compound, method, remark, result
a single Ru adatom on Ta(110), PBEsol, the same calculation in r2SCAN+rVV10 missed its lab check on barriers, adatom migration barrier for hopping in the most favorable direction 0.670 eV
isolated palladium adatom on a two-layer pseudomorphic palladium film on the (0001) surface of ruthenium, PBEsol, not checked against measurements; the added element's arrangement is assumed, adatom migration barrier for hopping in the most favorable direction 0.114 eV
"lone W adatom on the In-alloyed Cu(111) surface, with In in 25% of top-layer sites", PBEsol, "not checked against measurements; the adatom is metastable, as it's lower once it enters or rearranges the surface; functionals disagree on its spin; the added element's arrangement is assumed", adatom migration barrier for hopping in the most favorable direction 0.763 eV; surface exchange barrier 0.829 eV
single adatom of Mo on the W(110) substrate capped with one pseudomorphic Au layer, RPBE, not checked against measurements; the added element's arrangement is assumed, adatom migration barrier for hopping in the most favorable direction 0.294 eV; surface exchange barrier 0.282 eV
one molybdenum adatom on a 1×1 commensurate rhodium overlayer two atomic layers thick on Ir(111), r2SCAN+rVV10, not checked against measurements; the slab's magnetism may be an artefact; the added element's arrangement is assumed, adatom migration barrier for hopping in the most favorable direction 0.511 eV
isolated Co adatom on Co(0001) with in-surface In at a concentration of 1/4 ML, RPBE, "not checked against measurements; the adatom is metastable, as it's lower once it enters or rearranges the surface; the added element's arrangement is assumed", adatom migration barrier for hopping in the most favorable direction 0.823 eV; surface exchange barrier 1.348 eV
lone Co ad-atom on Mo(100), RPBE, the same calculation in r2SCAN+rVV10 missed its lab check on barriers; the program warned about an electronic state; functionals disagree on its spin, adatom migration barrier for hopping in the most favorable direction 0.960 eV; adatom migration barrier for hopping in the second most favourable direction 1.014 eV; surface exchange barrier 1.018 eV
single Rh adatom on a bilayer of Cu adopting the in-plane lattice of Rh(111), RPBE, not checked against measurements; the added element's arrangement is assumed, adatom migration barrier for hopping in the most favorable direction 0.045 eV
individual iridium atom adsorbed on Si(111) whose outermost atoms are each terminated by one fluorine atom, r2SCAN+rVV10, "this method missed its lab check on barriers; it lies within the top layers, so is no ordinary adatom; may depend on the cell and k-mesh; an idealized termination", adatom migration barrier for hopping in the most favorable direction 2.038 eV